Simulation summary

PBE0-D3(BJ)//ωB97X-D3(BJ) gives the gas-phase dissociative ionization e⁻ + WF5(SMe) → WF5 + SMe⁺ (rearranged) + 2 e⁻ (remark: not checked against measurements) a 0 K thermochemical limit for the reaction of 10.34 eV.

ωB97M-V//ωB97X-D3(BJ) gives the gas-phase dissociative ionization e⁻ + Pt(CO)2(NMe3) → Pt(CO)2⁺ + NMe3 + 2 e⁻ (remark: not checked against measurements; far from the other functionals) a 0 K thermochemical limit for the reaction of 9.32 eV.

PBE0-D3(BJ)//ωB97X-D3(BJ) gives the gas-phase dissociative ionization e⁻ + CoCp(chd) → CoCp + chd⁺ + 2 e⁻ (chd: 1,3-cyclohexadiene) (remark: not checked against measurements) a 0 K thermochemical limit for the reaction of 10.18 eV.

r2SCAN-D4//ωB97X-D3(BJ) gives the gas-phase dissociative electron attachment e⁻ + Cr(CO)4(NCMe) → Cr(CO)4⁻ + MeCN (NCMe: acetonitrile) (remark: not checked against measurements) a 0 K thermochemical limit for the reaction of -0.49 eV.

r2SCAN-D4//ωB97X-D3(BJ) predicts that the gas-phase dissociative ionization e⁻ + TeMe(OSiMe3) → TeMe⁺ + OSiMe3 + 2 e⁻ (remark: not checked against measurements) has a 0 K thermochemical limit for the reaction of 10.89 eV.

CCSD(T)//ωB97X-D3(BJ) predicts that the reaction SnF4(CO)(g) + e⁻ → SnF3(CO)⁺(g) + F⁻(g) + e⁻ (remark: not checked against measurements) has a 0 K thermochemical limit for the reaction of 10.19 eV.

r2SCAN-D4//ωB97X-D3(BJ) predicts that the gas-phase dissociative ionization e⁻ + SeMe(OtBu) → Se(OtBu)⁺ + CH3 + 2 e⁻ (remark: not checked against measurements) has a 0 K thermochemical limit for the reaction of 10.37 eV.

ωB97M-V//ωB97X-D3(BJ) predicts that the gas-phase dissociative ionization e⁻ + WCl5(OtBu) → WCl4(OtBu)⁺ + Cl + 2 e⁻ (remark: not checked against measurements) has a 0 K thermochemical limit for the reaction of 10.04 eV.

r2SCAN-D4//ωB97X-D3(BJ) gives the gas-phase dissociative ionization e⁻ + Cr(CO)5(NH3) → Cr(CO)5 + NH3⁺ + 2 e⁻ (remark: not checked against measurements) a 0 K thermochemical limit for the reaction of 11.22 eV.

ωB97M-V//ωB97X-D3(BJ) gives the gas-phase dissociative ionization e⁻ + Zr(tBu)(OMe)3 → Zr(tBu)(OMe)2 + OCH3⁺ (rearranged) + 2 e⁻ (remark: not checked against measurements) a 0 K thermochemical limit for the reaction of 12.22 eV.

CCSD(T)//ωB97X-D3(BJ) predicts that the gas-phase ion-pair formation e⁻ + Rh(allyl)(CO)2 → Rh(allyl)(CO)⁻ + CO⁺ + e⁻ (remark: not checked against measurements) has a 0 K thermochemical limit for the reaction of 14.96 eV.

CCSD(T)//ωB97X-D3(BJ) predicts that the gas-phase ion-pair formation e⁻ + TiCl4(NCMe) → TiCl3(NCMe)⁺ + Cl⁻ + e⁻ (NCMe: acetonitrile) (remark: not checked against measurements; some of this molecule's thresholds have a large triples correction) has a 0 K thermochemical limit for the reaction of 6.67 eV.

r2SCAN-D4//ωB97X-D3(BJ) predicts that the gas-phase dissociative ionization e⁻ + La(NEtMe)2(OH) → La(NEtMe)2⁺ (rearranged) + OH + 2 e⁻ (remark: not checked against measurements) has a 0 K thermochemical limit for the reaction of 9.54 eV.

PBE0-D3(BJ)//ωB97X-D3(BJ) predicts that the gas-phase dissociative ionization e⁻ + Ti(NMe2)3(O2CH) → Ti(NMe2)2(O2CH)⁺ + NMe2 + 2 e⁻ (remark: not checked against measurements) has a 0 K thermochemical limit for the reaction of 8.74 eV.

PBE0-D3(BJ)//ωB97X-D3(BJ) predicts that the gas-phase DI channel e⁻ + AsCl2(NiPr2) → 2e⁻ + AsCl(NiPr2)⁺ + Cl (remark: not checked against measurements) has a 0 K thermochemical limit for the reaction of 9.89 eV.

PBE0-D3(BJ)//ωB97X-D3(BJ) gives the gas-phase dissociative ionization e⁻ + YH(NMe2)2 → Y(NMe2)2 + H⁺ + 2 e⁻ (remark: not checked against measurements) a 0 K thermochemical limit for the reaction of 16.54 eV.

r2SCAN-D4//ωB97X-D3(BJ) gives the gas-phase dissociative ionization e⁻ + AsMe2(OSiMe3) → AsMe2 + OSiMe3⁺ (rearranged) + 2 e⁻ (remark: not checked against measurements) a 0 K thermochemical limit for the reaction of 9.68 eV.

CCSD(T)//ωB97X-D3(BJ) gives the gas-phase dissociative electron attachment e⁻ + SiF3(NHtBu) → SiF3 + NHtBu⁻ (remark: not checked against measurements) a 0 K thermochemical limit for the reaction of 4.11 eV.

B2GP-PLYP-D3(BJ)//ωB97X-D3(BJ) predicts that the gas-phase dissociative electron attachment e⁻ + MnCp(CO)(PF3) → MnCp(PF3)⁻ + CO (remark: not checked against measurements; a ground state's spin is unsure; spin-contaminated) has a 0 K thermochemical limit for the reaction of 0.96 eV.

ωB97M-V//ωB97X-D3(BJ) gives the gas-phase ion-pair formation e⁻ + AsCl2(hmds) → AsCl2⁻ + hmds⁺ (rearranged) + e⁻ (hmds: bis(trimethylsilyl)amido) (remark: not checked against measurements; a ground state's spin is unsure) a 0 K thermochemical limit for the reaction of 7.00 eV.

ωB97M-V//ωB97X-D3(BJ) gives the gas-phase dissociative ionization e⁻ + Hf(CF3)(NMe2)3 → Hf(CF3)(NMe2)2⁺ (rearranged) + NMe2 + 2 e⁻ (remark: not checked against measurements) a 0 K thermochemical limit for the reaction of 8.48 eV.

ωB97M-V//ωB97X-D3(BJ) predicts that the gas-phase ion-pair formation e⁻ + Hf(OMe)4(py) → Hf(OMe)4⁻ + pyridine⁺ + e⁻ (py: pyridine) (remark: not checked against measurements) has a 0 K thermochemical limit for the reaction of 10.57 eV.

PBE0-D3(BJ)//ωB97X-D3(BJ) predicts that the gas-phase dissociative ionization e⁻ + ZrCp(NMe2)3 → ZrCp(NMe2)2 + NMe2⁺ (rearranged) + 2 e⁻ (remark: not checked against measurements) has a 0 K thermochemical limit for the reaction of 9.30 eV.

PBE0-D3(BJ)//ωB97X-D3(BJ) gives the gas-phase ion-pair formation e⁻ + Co(CO)(NO)(py) → Co(CO)(py)⁺ + NO⁻ + e⁻ (py: pyridine) (remark: not checked against measurements) a 0 K thermochemical limit for the reaction of 7.08 eV.